Computed values

formula & space group & method & result \\
\hline
orthorhombic ScAgHfS$_4$ & Imma, no. 74 & DFT (r2SCAN) & theoretical E$_{gap}$ 0.96 eV \\
cubic V$_6$PdPt & Pm-3, no. 200 & DFT (r2SCAN) & formation enthalpy -0.32 eV per atom \\